- La6PdI8 (space group R-3), neutral I vacancy: r2SCAN+rVV10 M_tot(with vacancy) − M_tot(pristine) 1.86 μ_B
- Zr3Cu2P4 (space group R-3m), neutral Cu vacancy: r2SCAN M_tot(with vacancy) − M_tot(pristine) 0.00 μ_B
- CuY3O6 (space group P-1, No. 2), neutral oxygen vacancy: r2SCAN M_tot(with vacancy) − M_tot(pristine) 2 μ_B
- Sc4HfSiO20As4 (space group I41/a, No. 88), neutral oxygen vacancy: r2SCAN M_tot(with vacancy) − M_tot(pristine) 0.00 μ_B
- BiGa(BO3)2 (space group R-3c), neutral O vacancy: r2SCAN M_tot(with vacancy) − M_tot(pristine) 0.00 μ_B
- Hf2ScNaS6 (space group P-31m, No. 162), neutral sulfur vacancy: r2SCAN M_tot(with vacancy) − M_tot(pristine) 0.00 μ_B
- Heusler Ru2TiAl (space group Fm-3m), neutral Ru vacancy: r2SCAN M_tot(with vacancy) − M_tot(pristine) 0.00 μ_B
- HfSc4N5 (space group Immm, No. 71), neutral nitrogen vacancy: r2SCAN M_tot(with vacancy) − M_tot(pristine) 0.00 μ_B